First-principles data

When the Re-Fe-Ni compound ReFeNi [P3m1, no. 156] is calculated with r2SCAN+SOC (remark: not the ground state), the electronic DOS in a window of about ±0.2 eV centered on the Fermi energy is 1.072 states/eV per atom, the maximum spin magnetic moment on a single atom is 2.749 μB and the largest magnitude of the atomic orbital moment μL is 0.067 μB.
When BaCdAl2Si (barium cadmium aluminum silicide) [Imm2, no. 44] is calculated with DFT-r2SCAN, the electronic DOS in a window of about ±0.2 eV centered on the Fermi energy is 0.231 states/eV per atom.
When the Ti-Au-Zn compound TiAuZn4 [P6/mmm, no. 191] (at the lattice parameters of ZrAuZn4) is calculated with r2SCAN+SOC, the electronic DOS in a window of about ±0.2 eV centered on the Fermi energy is 0.512 states/eV per atom.
We ran DFT-r2SCAN on Ni2CuSi (nickel copper silicide) [I4/mmm, no. 139] and found that its electronic DOS in a window of about ±0.2 eV centered on the Fermi energy is 0.503 states/eV per atom, its average Fermi velocity is 5.291 10⁵ m/s, its direction-averaged ωp is 6.711 eV, its Drude plasma frequency for light polarized in the basal plane is 5.783 eV, its Drude ħω_p (c-axis component) is 8.260 eV and its direction-averaged resistivity scaling figure of merit (ρ0λ) is 7.732 10⁻¹⁶ Ω m².
We ran DFT-PBEsol on BaIrGe2 (barium iridium germanide) [R-3m, no. 166] and found that its electronic DOS in a window of about ±0.2 eV centered on the Fermi energy is 0.610 states/eV per atom, its average Fermi velocity is 4.116 10⁵ m/s, its Hill-averaged shear modulus GH is 34.23 GPa, its VRH-averaged elastic modulus E is 90.55 GPa, its single-crystal elastic constant C11 is 163.5 GPa and its single-crystal elastic constant C12 is 82.05 GPa.
We ran DFT-PBEsol on Nb3Ir5 [Amm2] and found that its electronic DOS in a window of about ±0.2 eV centered on the Fermi energy is 0.646 states/eV per atom, its Hill-averaged shear modulus GH is 153.5 GPa, its VRH-averaged elastic modulus E is 394.1 GPa, its νH is 0.284, its longitudinal sound speed in the polycrystalline material is 5.465 km/s and its polycrystalline shear wave velocity is 3.002 km/s.
We ran r2SCAN+rVV10 on Ti2Si3 [P63/mmc] and found that its electronic DOS in a window of about ±0.2 eV centered on the Fermi energy is 0.430 states/eV per atom.
We ran DFT (LDA) on the Ca-Ag compound Ca2Ag3 [P-3m1, no. 164] and found that its electronic DOS in a window of about ±0.2 eV centered on the Fermi energy is 0.517 states/eV per atom.
When Ga4NAs3 [Amm2, no. 38] (at the lattice parameters of Al4NAs3) is calculated with r2SCAN-L, the electronic DOS in a window of about ±0.2 eV centered on the Fermi energy is 0.112 states/eV per atom.
We ran DFT-PBEsol on the Hf-Ti-Cu-In compound HfTiCu4In2 [P4/mmm, no. 123] and found that its electronic DOS in a window of about ±0.2 eV centered on the Fermi energy is 0.408 states/eV per atom, its Hill-averaged shear modulus GH is 54.45 GPa, its VRH-averaged elastic modulus E is 144.3 GPa, its single-crystal elastic constant C11 is 232.8 GPa, its single-crystal elastic constant C12 is 57.27 GPa and its single-crystal elastic constant C13 is 121.2 GPa.
We ran DFT-r2SCAN on CsCl-type LaIn [Pm-3m] and found that its electronic DOS in a window of about ±0.2 eV centered on the Fermi energy is 0.463 states/eV per atom, its average Fermi velocity is 4.123 10⁵ m/s, its direction-averaged ωp is 3.183 eV and its direction-averaged resistivity scaling figure of merit (ρ0λ) is 32.49 10⁻¹⁶ Ω m².
We ran rev-vdW-DF2 on the Mo-Pt compound MoPt2 [I4/mmm, no. 139] (at the lattice parameters of TaPt2) (remark: doubtful: the average over energy may be far from the value at the Fermi level itself, and can even change the other way) and found that its electronic DOS in a window of about ±0.2 eV centered on the Fermi energy is 0.850 states/eV per atom.